DFT (PBEsol) run on Ga6PtNiCo4 (space group I4/mmm, #139) (remark: doubtful: the cell and its end members may not have kept one structure) finished: energy of mixing from Co2NiGa3 and Co2PtGa3 in the P4/mmm structure = -0.587 meV/atom